Simulation summary

When the band of the symmetric C-H stretch of CH3 bonded to C (2 modes per cell) at the reacting site after the step ZnEt2 → ZnEt* + Et* on uncovered (0001) face of ruthenium (1.0 nm² per periodic cell) is calculated with rev-vdW-DF2 (remark: such values missed their lab check in r2SCAN+rVV10; the product may have lower forms), the harmonic vibrational frequency (intensity-weighted average) is 2905 1/cm.
We ran r2SCAN+rVV10 on a loss peak (mostly the scissor of CH2 bonded to two C) in the infrared difference spectrum (after less before, reacting groups only, field normal to the surface, 20 cm-1 line width) of the step O-H* + O-Ru(EtCp)* → (O)2Ru* + EtCpH (earlier: Ru(EtCp)(dmpd) binds at O-H and loses dmpd as Hdmpd; dmpd = 2,4-dimethylpentadienyl) on amorphous SiO2 slab bearing 4.1 OH per square nanometer of surface (1.5 nm² per periodic cell) (remark: such values missed their lab check in r2SCAN+rVV10; one small patch, and a learned potential made the glass; the product may have lower forms) and found that its harmonic frequency is 1460 1/cm.
When a vacant As site next to the H interstitial (Vac_{As}–H_{i}) in aluminium arsenide (charge 0, C2v symmetry, local vibrational mode: the 5th highest of 7, mostly of atoms other than the defect's H, in a phonon gap) is calculated with r2SCAN (remark: its lab check passed, but had no case like this; the cell may be too small; may depend on the cell's size and k-points), the harmonic vibrational frequency is 290 1/cm.
When the band of the bend of CH bonded to two C and Hf (mixed with the C-C stretch of CH bonded to two C and Hf; the 4th highest in wavenumber of 6 such; 2 modes per cell) at the reacting site after the step Si-H* + Hf(MeCp)2Me(OMe) → Si-Hf(MeCp)2(OMe)* + CH4 on Si(100)-(2×1) with the dangling bond of each dimer atom saturated by H (1.2 nm² per periodic cell) is calculated with rev-vdW-DF2 (remark: the product may have lower forms), the harmonic vibrational frequency (intensity-weighted average) is 927 1/cm.
We ran HSE06 at r2SCAN's lattice on B on Ga's site next to interstitial Be in wurtzite GaN (P63mc) (charge +2, Cs symmetry, local vibrational mode: the 2nd highest of 13, mainly a stretch of N-Be) and found that its harmonic vibrational frequency is 851 1/cm.
When the band of the skeletal bend at CH bonded to two C and two Mo (mixed with the skeletal bend at C bonded to two C and two Mo; the higher in wavenumber of 2 such; one mode per cell) at the reacting site after the step C5H5* → C5H4* + H* (earlier: Cp is adsorbed alone) on uncovered (110) face of molybdenum (1.1 nm² per periodic cell) is calculated with rev-vdW-DF2 (remark: such values missed their lab check in r2SCAN+rVV10; the product may have lower forms), the harmonic frequency is 611 1/cm.
We ran HSE06 at r2SCAN's lattice on a substitutional In impurity at the Sn site next to a substitutional N impurity at the O site (In_{Sn}–N_{O}) in cassiterite (stannic oxide) (charge +3, C1 symmetry, local vibrational mode: the 2nd highest of 2 found about its light atoms, an asymmetric O-N-O stretch) (remark: its lab check passed, but had no case like this) and found that its harmonic vibrational frequency is 966 1/cm.
When Ga on As's site next to O on As's site in zinc-blende GaAs (F-43m) (charge +1, C1 symmetry, local vibrational mode: the 2nd highest of 2) is calculated with RPBE at r2SCAN's lattice (remark: the ground state's spin is unsure; the cell may be too small), the harmonic frequency calculated in the 64-atom host supercell with one k-point is 386 1/cm.